First-principles data

When nitrogen at an interstitial site (Nᵢ) in β-Ga₂O₃ (charge state +2, total spin 1/2, approximate point group C1) is calculated with r2SCAN on HSE06 geometries, the net spin on all the Ga atoms is 0.03 electrons, the net spin on all the N atoms is 0.62 electrons and the net spin on all the O atoms is 0.35 electrons.
We ran DD-r2SCAN on a substitutional arsenic impurity adjacent to a substitutional magnesium impurity (As_C–Mg_C) in C (No. 227) (lowest-energy configuration for each charge state) and found that its relaxation volume (charge -1, Fermi level at the valence band top) is 19.8 Å³, its relaxation volume (charge -1, Fermi level at the conduction band bottom) is 18.9 Å³, its slope of the formation energy with tensile biaxial strain in the (001) plane (charge -1, Fermi level at the valence band top) is -1035 meV/%, its slope of the formation energy with tensile strain under uniaxial stress along [110] (charge -1, Fermi level at the valence band top, minimum over orientations) is -621 meV/% and its slope of the formation energy with tensile strain under uniaxial stress along [110] (charge -1, Fermi level at the valence band top, maximum over orientations) is -404 meV/%.
When Ta(CH₃)₃Cl₂* → Ta(CH₃)₃Cl* + Cl* on the Al-terminated Al₃Ta(110) surface is calculated with RPBE//rev-vdW-DF2, the energy of the transition state relative to the gas-phase reactant is 0.79 eV.
When an O atom (bonded to 2 In, 1 Ga and 1 Zn; 3.58 Å from the defect) at interstitial H (charge +1; as a hydroxyl; nearest metals In at 2.4 Å, In at 2.8 Å, In at 2.8 Å, In at 2.9 Å and Ga at 3.0 Å) in amorphous 4:1:1 indium-gallium-zinc oxide is calculated with LAK on r2SCAN geometries (remark: such values missed their lab check; a learned potential made the glass), the quadrupole coupling C_Q of ¹⁷O is -2.29 MHz.
When the removal of one surface atom as HfBr4(g) on amorphous HfO₂ with 6.7 × 10¹⁴ OH cm⁻² originally, after conversion of 6.7 × 10¹⁴ cm⁻² of them to Br (surface unit cell of 1.20 nm²) is calculated with HSE06//r2SCAN+rVV10 (remark: not checked against measurements; a rebuilt layer, which a real surface needn't reach; an upper bound; one patch of a glass that a learned potential made), the removal energy (at the easiest site found, with any ligands taken from the surface) is 2.49 eV.
We ran r2SCAN-D4//ωB97M-V on the gas-phase reaction Ir(EtCp)(cod) + NH3 → Ir(NH2)(cod) + EtCpH (cod: 1,5-cyclooctadiene) (remark: not checked against measurements; the saddle lies below the separated products; the barrier from the reactants' complex may be much higher) and found that its activation enthalpy at 298 K (one step, from separated reactants) is 107.0 kJ/mol.
We ran rev-vdW-DF2 on the reaction cyclo[C(CC)CHCH(O)CHCH]* → CHCHCH(O)CHCCC* on Ru(10-11) (remark: not checked against measurements) and found that its reaction energy (each species adsorbed separately) is 0.40 eV.
We ran ωB97M-V/SMD//B3LYP-D4 on the aqueous oxidation of the Si-Si bond of SiH2(SiH3)-SiH3 (a cluster model of silicon) by H2O2 with F⁻ (stepwise oxidation mechanism, with 3 additional explicit waters, etchant as a preformed complex at 1 M) (remark: this method missed its lab check) and found that its gas-phase electronic part of the Gibbs energy barrier at 25 °C is 8.5 kJ/mol, its continuum solvation part of the Gibbs energy barrier at 25 °C is 56.7 kJ/mol, its zero-point part of the Gibbs energy barrier at 25 °C is -4.9 kJ/mol, its thermal enthalpy part of the Gibbs energy barrier at 25 °C is 2.4 kJ/mol and its entropic (-TΔS) part of the Gibbs energy barrier at 25 °C is 43.2 kJ/mol.
When Co(acac)3 adsorbed on hydroxylated α-Al2O3(0001), with 15.3 bridging OH per nm² (coverage 0.73 per nm², intact) is calculated with r2SCAN+rVV10, the deformation energy of the surface is 0.03 eV, the deformation energy of the adsorbate is 0.05 eV, the interaction energy of the deformed adsorbate and surface is -0.97 eV and the nonlocal dispersion term of the adsorption energy is -0.61 eV.
We ran RPBE//r2SCAN+rVV10 on the etch step (*O)2Si(CH3)2 + HF(g) + H2O(g) → (*O)SiF(CH3)2 + *OH + H2O(g) (HF breaking the Si-O back bond, with H2O as the proton's relay) on a-SiO₂ with 4.1 Si-CH₃ groups/nm² (cleavage of the 1.65 Å bond of the Si initially coordinated by O at 1.64 and 1.65 Å and C at 1.84 and 1.85 Å, cell area 1.45 nm²) (remark: not checked against measurements; a lower adsorbed state, with the proton already passed, may exist; one patch of a glass that a learned potential made; one site of one small amorphous model) and found that its co-adsorption energy of both molecules before reaction (negative if bound) is -0.43 eV.
We ran HSE06+D3(BJ)//r2SCAN+rVV10 on a single Ir adatom on bare MgO(100) (unreacted with the surface) (remark: the same calculation in r2SCAN+rVV10 missed its lab check) and found that its binding energy against the free atom (positive if bound) is 2.06 eV.
When the reaction Al(CH3CH(CH2)CH3)3I* + Cu* → Al(CH3CH(CH2)CH3)2I* + Cu(CH3CH(CH2)CH3)* on Al-terminated θ-CuAl2(001) is calculated with harmonic transition-state theory on rev-vdW-DF2 (remark: this method missed its lab check on barriers; the surface itself rearranges; the saddle is only one stage's, and another may be higher; DFT didn't follow the whole path; the saddle is mainly another motion than the bond's breaking), the log10 of the forward rate constant in s⁻¹ (200 °C, per site at unit coverages) is 7.4, the log10 of the forward rate constant in s⁻¹ (300 °C, per site at unit coverages) is 8.4 and the log10 of the forward rate constant in s⁻¹ (400 °C, per site at unit coverages) is 9.0.
When a freestanding 1.11 nm (0001) film of MoP (No. 187) (7-atomic-layer slab, P termination on both surfaces, 300 K, current ∥ [11̄00]) is calculated with r²SCAN (remark: not checked against measurements; very sensitive to the Fermi level), the ballistic conductance per width (Fermi level shifted by -0.2 eV) is 8.11 G₀/nm, the ballistic conductance per width (Fermi level shifted by -0.1 eV) is 4.45 G₀/nm, the ballistic conductance per width (Fermi level shifted by +0.1 eV) is 5.66 G₀/nm and the ballistic conductance per width (Fermi level shifted by +0.2 eV) is 8.01 G₀/nm.
When the gas-phase ion-pair process e⁻ + MoF₅(OH) → MoF₅⁺ + OH⁻ + e⁻ is calculated with r2SCAN-D4//ωB97X-D3(BJ) (remark: not checked against measurements), the thermochemical threshold energy at 0 K is 11.23 eV.
When a surface Zn atom (bonded to 3 O, and to Cl of the adsorbate; 1.7 Å below the adsorbate-free surface's top heavy atom) beside reacted Si2Cl6 (split into Cl5Si2 (on O and Zn) and Cl (on Ga)) on bare non-crystalline InGaZnO₄ (coverage 0.86 × 10¹⁴ cm⁻²) is calculated with r2SCAN on r2SCAN+rVV10 geometries (remark: one small patch, and a learned potential made the glass; other products may be lower), the Bader charge of Zn (ground state) is 1.28 e and the Bader charge of Zn (with the core hole, counting its charge) is 1.87 e.
We ran B3LYP-D4/C-PCM on the transition state in the aqueous cleavage of the Ti-O bond of Ti(OH)2F-OTi(OH)3 (a cluster model of TiO2) by water (3 further explicit waters, in pure water, hydrolysis; at this point: Ti-O breaks) and found that its Ti-O distance (bond to the leaving group) is 2.830 Å and its magnitude of the imaginary frequency is 97 cm-1.